First-principles data

- cubic La₄As₃ [I4̄3d]: r2SCAN+rVV10 formation energy -1.55 eV per atom
- alpha-Ge₃N₄: r2SCAN meta-GGA fully quasi-harmonic mean linear thermal expansivity at T = 300 K computed with r2SCAN 1.8 ppm/°C, fraction of the positive contribution to thermal expansion canceled by modes with negative Grüneisen parameters at 300 K (r2SCAN) 13 %, r2SCAN-calculated κph/CLTE at T = 300 K 25.00 MW/m
- orthorhombic ZnNi₄O₆ [Cmcm]: r2SCAN meta-GGA mass per unit volume 6.55 g/cm³, E_compound − E_competing phases 80 meV per atom, energy of cohesion 4.53 eV per atom, D(EF) 0.18 per eV per atom
- tetragonal Bi₂ZnTiO₆ [I4mm]: a switching path (energies and Berry phases in r2SCAN+U) intrinsic ferroelectric switching field Esw 34.9 MV/cm
- monoclinic ThMn₂Fe₂P₁₂ [C2/m]: r2SCAN meta-GGA formation energy -0.54 eV per atom
- trigonal LaMg₂Bi₂(011̄1) surface [P3̄m1]: r2SCAN+rVV10 vacuum work function 3.06 eV
- rutile MgF2 [P42/mnm]: HSE06 hybrid DFT calculated minimum direct band gap 9.54 eV; vs measured: band gap = 12.2 eV
- B2 TiFe, wavelength: 633, thickness: 10: r2SCAN, for the best-conducting or the mean polarisation (remark: above a zero of ε1 at 0.59 eV that is too damped to count) lowest plasmon energy for the electric field along the most conductive direction or averaged over directions 10.27 eV